ordered TiSi₀.₅Ge₀.₅ (Pmmm), biaxial ε∥ = -1.5%, (001) plane by PBE -> density of states within about 0.2 eV of the Fermi level 0.605 states/eV per atom, mean in-plane stress, positive in tension -3.387 GPa
AgCu2Al (F-43m) by LDA -> density of states within about 0.2 eV of the Fermi level 0.258 states/eV per atom, mean Fermi velocity 12.57 10⁵ m/s
SrCuHfO₄ (I4mm), external pressure of 7.5 GPa by PBEsol -> density of states within about 0.2 eV of the Fermi level 0.091 states/eV per atom
1T-TaSe₂ (P3̄m1), biaxial ε∥ = -2%, (0001) plane by LDA -> density of states within about 0.2 eV of the Fermi level 0.458 states/eV per atom, mean Fermi velocity 6.273 10⁵ m/s
Fe6PtNi (P4/mmm), -1.5% uniaxial strain along [100] by PBE -> density of states within about 0.2 eV of the Fermi level 0.865 states/eV per atom, spin polarisation near the Fermi level -59.59 %, largest spin moment on one atom 2.815 μB
MoCoAl (P31m) by PBE -> density of states within about 0.2 eV of the Fermi level 0.857 states/eV per atom
B20 NiSi (P2₁3) by LDA -> density of states within about 0.2 eV of the Fermi level 0.318 states/eV per atom
Ni₃Cu₃Sn₂ (Pmm2) by vdW-DF -> density of states within about 0.2 eV of the Fermi level 0.519 states/eV per atom